Computed values

Calculations on V_Pd× (site 4 of 4) in intermetallic Ti₂NbPd₉ (P4/mmm, #123) (48-atom supercell, elemental reference states) with MS-B86bl (remark: doubtful: it includes the strain energy of another functional's geometry) yield a formation energy of 2.26 eV. Calculations on the (110) face of TiVC (titanium vanadium carbide) (I4₁md, #109) (film thickness 8.5 Å) with GGA-PBEsol yield a density of states within about 0.2 eV of the Fermi level of 0.810 states/eV per atom.